Calculated properties

Crystal; Space group; Theory; Result
GaMo; Cmcm, #63; r2SCAN+rVV10; "DOS within ~0.2 eV of E_F 0.769 states/eV per atom; ⟨v_F⟩ 3.739 10⁵ m/s"
Ru3V2; I4/mmm, #139; LDA; DOS within ~0.2 eV of E_F 0.893 states/eV per atom
CoGe2IrLu; I-4m2, #119; r2SCAN-L; DOS within ~0.2 eV of E_F 0.422 states/eV per atom
La2ZnSi; Amm2; PBEsol; "DOS within ~0.2 eV of E_F 0.844 states/eV per atom; ⟨v_F⟩ 2.365 10⁵ m/s; ħω_p (directional average) 2.398 eV; ⟨ρλ⟩ (orientational average) 29.71 10⁻¹⁶ Ω m²; Voigt–Reuss–Hill shear modulus 14.37 GPa; E_Hill 39.71 GPa"